1. (101) surface of α-cristobalite SiO₂ with 4.9 Q³ silanols/nm², band of the antisymmetric C-H stretch of CH3 bonded to O (2 modes per cell) at the reacting site after the step O-H* + SiMe3(OMe) → O-SiMe2(OMe)* + CH4, 1.6 nm² cell: r²SCAN+rVV10 (remark: such values missed their lab check in r2SCAN+rVV10; the product may have lower forms) harmonic vibrational frequency of the band's lowest mode 3087 cm^-1, max. harmonic freq. in the band 3109 cm^-1, harmonic infrared absorption frequency for surface-normal polarisation 3104 cm^-1, IR frequency in the harmonic approximation, with the E-field along the surface 3092 cm^-1
2. H-terminated Si(100)-(2×1) (one H per dimer atom), band of the umbrella of CH3 bonded to C (4 modes per cell) at the reacting site after the step Si-H* + Ir(acac)3 → Si-Ir(acac)2* + Hacac, 1.2 nm² cell: r²SCAN+rVV10 (remark: the product may have lower forms) harmonic vibrational frequency of the band's lowest mode 1371 cm^-1, max. harmonic freq. in the band 1377 cm^-1